Calculated properties

Formula; Symmetry; Method; Modulus of elasticity in shear [GPa]; Young modulus [GPa]; Poisson's coefficient ν; Calculated density [g/cm³]; Bulk modulus B [GPa]; Elastic anisotropy index Aᵁ; lab value
NbV2W; Fm-3m; r²SCAN; 32.1; 91.8; 0.43; 10.5; 218; 3.2; -
C₁₄H₁₄F₂N₂NiO₁₀S₂; P-1, triclinic; r2SCAN+rVV10; 7.1; 18.9; 0.32; 2.04; 15.8; 3.4; -
Cu2Mg7O9; P-1; r²SCAN; 110; 269; 0.22; 4.34; 157; 0.44; -
In₂BP₃O₁₂; P6₃/m, hexagonal; r²SCAN; 38.2; 96.2; 0.26; 3.84; 66.4; 0.70; In2BP3O12 (hexagonal): density = 3.901 g/cm³ (calculated from X-ray cell)
HfFe₃Ge₂; P6₃/mmc, hexagonal; r²SCAN; 55.5; 147; 0.32; 9.49; 136; 1.2; -
CaInAlF₆; P312, trigonal; r²SCAN; 8.8; 24.4; 0.39; 3.24; 28.9; 2.0; -
ScGa₂AlS₆; C2/c, monoclinic; r²SCAN; 39.9; 103; 0.28; 3.34; 78.7; 0.51; -
RhIr2InB; P4/mmm; r²SCAN; 104; 274; 0.31; 14.5; 241; 0.67; -
filled skutterudite BaRu₄As₁₂; -; r²SCAN; 82.0; 203; 0.24; 7.56; 131; 0.01; -
ZrTiPdCu; P4mm; r²SCAN; 59.5; 156; 0.31; 7.82; 140; 0.60; -
As₈Se₉; R-3m, rhombohedral; r2SCAN+rVV10; 25.4; 62.9; 0.24; 5.56; 32.4; 2.5; -
akimotoite (magnesium metasilicate); -; r²SCAN; 134; 332; 0.24; 3.80; 210; 0.55; "shear modulus = 132 GPa (akimotoite), Poisson's ratio = 0.24 (akimotoite), density = 3.81 g/cm³ (ilmenite), bulk modulus = 212 GPa (ilmenite, adiabatic); MgSiO3 (phase not stated): Young's modulus = 90 GPa (ceramic)"
CrB-type ThPt; -; r²SCAN; 27.1; 76.1; 0.40; 14.4; 129; 1.5; -
ScNi₄Ag; F-43m, cubic; r²SCAN; 81.9; 211; 0.29; 8.29; 166; 0.07; -
Au₃Ge₂Sb₂; C2/m, monoclinic; r²SCAN; 16.0; 44.9; 0.40; 10.2; 70.2; 0.91; -
Ni2In-type rubidium sulfide; -; r2SCAN+rVV10; 10.1; 26.3; 0.30; 3.55; 20.8; 1.2; Rb2S (cubic, Fm-3m): density = 2.91 g/cm³ (298 K)